Calculated properties

Y2Mo2O7 pyrochlore; r2SCAN meta-GGA; density of states within about 0.4 eV of the Fermi level: 0.224 states/eV per atom; spin polarisation near the Fermi level: 99.98 %; largest spin moment on one atom: 1.140 μB
Ca2Pt7GaSi3 (I-4m2), As substituting for Si (5-fold site), 1 in 6; r²SCAN+SOC; density of states within about 0.4 eV of the Fermi level: 0.307 states/eV per atom
hexagonal Zr4ZnGaC2 (#187), Nb on the Zr site (site 1 of 2), 1 of 16 replaced; HSE06 hybrid DFT; density of states within about 0.4 eV of the Fermi level: 0.402 states/eV per atom
orthorhombic NbSn2 (#70); DFT (PBEsol); density of states within about 0.4 eV of the Fermi level: 0.528 states/eV per atom; shear modulus (Hill average): 52.15 GPa; Young's modulus (Hill average): 134.9 GPa; Poisson's ratio (Hill average): 0.293; longitudinal speed of sound in a polycrystal: 4.621 km/s; transverse speed of sound in a polycrystal: 2.500 km/s
tetragonal Sc3Co2Ga (#123); rev-vdW-DF2; density of states within about 0.4 eV of the Fermi level: 0.578 states/eV per atom; spin polarisation near the Fermi level: 9.00 %; largest spin moment on one atom: 0.479 μB
orthorhombic Fe6B2Si (#71); r²SCAN+rVV10; density of states within about 0.4 eV of the Fermi level: 0.591 states/eV per atom; spin polarisation near the Fermi level: -35.74 %; largest spin moment on one atom: 2.562 μB
cubic TaGe (#216); DFT-LDA; density of states within about 0.4 eV of the Fermi level: 0.850 states/eV per atom
hexagonal CaPt3Ga2 (#191); MS-PBEl (remark: doubtful); density of states within about 0.4 eV of the Fermi level: 0.237 states/eV per atom
tetragonal AgCu2I4 (#82), Br on the I site, 1 of 20 replaced; HISS; density of states within about 0.4 eV of the Fermi level: 0.605 states/eV per atom
Ti4Fe2Ir4Pd2Zn3Ga (Fmm2); HISS; density of states within about 0.4 eV of the Fermi level: 0.181 states/eV per atom
cubic niobium metal (#229), substitutional Fe, 1 of 32 replaced; HSE06 hybrid DFT; density of states within about 0.4 eV of the Fermi level: 1.104 states/eV per atom
TaNb3V2C3 (P3m1), neutral Ta vacancy, 36-atom cell; HSE06 hybrid DFT; density of states within about 0.4 eV of the Fermi level: 0.341 states/eV per atom
tetragonal Rh4PtAl5 (#123), neutral Rh vacancy (site 1 of 2), 40-atom supercell; HSE06 hybrid DFT; density of states within about 0.4 eV of the Fermi level: 0.239 states/eV per atom
monoclinic InSb5Te9 (#8); rVV10; density of states within about 0.4 eV of the Fermi level: 0.243 states/eV per atom
hexagonal NbAu2 (#191), Hf on the Nb site, 1 of 9 replaced; HSE06 hybrid DFT; density of states within about 0.4 eV of the Fermi level: 0.265 states/eV per atom
β′-Mg9Si5, Sn on the Si site (site 1 of 3), 1 of 10 replaced; WC; density of states within about 0.4 eV of the Fermi level: 0.137 states/eV per atom
orthorhombic RhIr3 (#69); DFT-LDA; density of states within about 0.4 eV of the Fermi level: 1.045 states/eV per atom
monoclinic Sr2Ca2Au (#12), neutral Ca vacancy (site 2 of 2), 30-atom supercell; vdW-DF-C09 (remark: doubtful: a label or description may not fit the structure that was computed); density of states within about 0.4 eV of the Fermi level: 0.859 states/eV per atom
orthorhombic AuTlSb (#33), Ag on the Tl site (site 2 of 2), 1 of 8 replaced; DFT (PBEsol); density of states within about 0.4 eV of the Fermi level: 0.335 states/eV per atom
trigonal V4Au2CN (#164); r²SCAN+rVV10; density of states within about 0.4 eV of the Fermi level: 0.647 states/eV per atom
hexagonal CeRh3B2 (#191), neutral Ce vacancy, 36-atom supercell; DFT (PBEsol); density of states within about 0.4 eV of the Fermi level: 1.141 states/eV per atom; spin polarisation near the Fermi level: 27.31 %; net spin moment of the cell: 1.896 μB; largest spin moment on one atom: 0.448 μB
hexagonal Y5Ge3 (#193), Au on the Ge site, 1 of 12 replaced; DFT (PBEsol); density of states within about 0.4 eV of the Fermi level: 0.721 states/eV per atom
AlB2-type magnesium diboride, Zn on the Mg site, 1 of 24 replaced; DFT-LDA; density of states within about 0.4 eV of the Fermi level: 0.215 states/eV per atom
rhombohedral Y3Zr3TaN8 (#166), neutral Ta-on-Zr antisite, 30-atom supercell; r2SCAN meta-GGA; density of states within about 0.4 eV of the Fermi level: 0.192 states/eV per atom
trigonal RaPtBiO6 (#149); r²SCAN+rVV10; density of states within about 0.4 eV of the Fermi level: 0.633 states/eV per atom
D022 VPt3 (I4/mmm); DFT-LDA; density of states within about 0.4 eV of the Fermi level: 0.968 states/eV per atom; spin polarisation near the Fermi level: 14.91 %; largest spin moment on one atom: 0.442 μB [experimental value: VPt3 (phase not stated): ordered moment = 1 μB (for V, 1.7 K, atomically ordered)]
Hf5Ge3 (P63/mcm), W substituting for Hf (8-fold site), 1 in 20; SG4; density of states within about 0.4 eV of the Fermi level: 0.518 states/eV per atom
rhombohedral LaCuO3, Re on the Cu site, 1 of 8 replaced; rMS-RPBEl; density of states within about 0.4 eV of the Fermi level: 0.200 states/eV per atom
tetragonal ordered Hf4.5Ti0.5In (#123), neutral H in an interstitial position, 24-atom supercell; r2SCAN meta-GGA; density of states within about 0.4 eV of the Fermi level: 0.933 states/eV per atom
tetragonal TaPt6Al (#123); AM05; density of states within about 0.4 eV of the Fermi level: 0.303 states/eV per atom
tetragonal MnNiN2 (#122), Fe on the Ni site, 1 of 8 replaced; r2SCAN meta-GGA; density of states within about 0.4 eV of the Fermi level: 0.665 states/eV per atom
hexagonal Fe5Si3 (#193), Mo on the Fe site (15-fold site), 1 of 20 replaced; HSE06 hybrid DFT (remark: doubtful: the cell isn't fully relaxed); density of states within about 0.4 eV of the Fermi level: 0.257 states/eV per atom; spin polarisation near the Fermi level: -9.96 %; net spin moment of the cell: 44.39 μB; largest spin moment on one atom: 3.127 μB